Simulation summary

rVV10 run on Cu2As2ClF9 (space group P1), close pair (remark: not the ground state) finished: calculated largest gap near EF = 2.237 eV, calculated gap between the highest occupied and lowest unoccupied levels = 0.535 eV
PBE0 run on tetragonal Be2SnSiP4 (space group I-4), beryllium-site gold (AuBe) (site 1 of 2), 1 out of 10 finished: calculated largest gap near EF = 1.119 eV, calculated gap between the highest occupied and lowest unoccupied levels = 0.000 eV, total spin moment ms of the cell = 1 μ_B, maximum atom-resolved spin moment = 0.126 μ_B
rVV10 run on hexagonal niobium telluride (NbTe2) (space group P-6m2) finished: electronic density of states near the Fermi level (within about 0.4 eV) = 0.813 states/eV per atom
rev-vdW-DF2 run on ZrTe2 (space group P63mc), sheet, 1 layer finished: electronic density of states near the Fermi level (within about 0.2 eV) = 0.338 states/eV per atom
AM05 run on Ge3SiC (space group C2/m), neutral Ge vacancy (next to 1 C), 30-atom cell, from the pure elements (remark: doubtful: it includes the strain energy of another functional's geometry) finished: E_form = 1.31 eV
LDA run on KPtF6 (space group R-3), (11-20) surface, 11.2 Å film finished: electronic density of states near the Fermi level (within about 0.2 eV) = 1.350 states/eV per atom
PET-MAD-S 1.6 (machine-learned potential) run on AuGa2 (space group Fm-3m), (111) surface, 3.5 Å film finished: surface energy σ = 0.67 J/m²
r2SCAN+SOC run on monoclinic Ti2Si3Nb2C7 (space group Cm), niobium-site tantalum (TaNb) (site 2 of 2), 1 out of 6 (remark: doubtful: it includes the strain energy of another functional's geometry) finished: substitution energy E_sub = -0.20 eV
r²SCAN run on cubic TiCu2 intermetallic (space group Fd-3m), copper-site manganese (MnCu), 1 out of 16 finished: electronic density of states near the Fermi level (within about 0.4 eV) = 0.901 states/eV per atom, spin polarisation in the vicinity of the Fermi level = 24.38 %, maximum atom-resolved spin moment = 3.633 μ_B
GGA-PBEsol run on Hf2PdSi2 (space group C2/m), (100) surface, 8.9 Å film finished: work function = 4.25 eV
GGA-PBEsol run on RuPtNi2Al4 (space group P4mm) finished: electronic density of states near the Fermi level (within about 0.2 eV) = 0.429 states/eV per atom, shear modulus (VRH average) = 75.31 GPa, Hill Young's modulus EH = 199.6 GPa, elastic stiffness constant C11 = 240.6 GPa, elastic stiffness constant C12 = 154.9 GPa, elastic stiffness constant C13 = 167.9 GPa
r²SCAN run on tetragonal TiNi2Cu intermetallic (space group P4/mmm), neutral titanium-on-nickel antisite (TiNi), 32-atom host supercell, chemical potentials taken from the elemental phases finished: E_form = 1.25 eV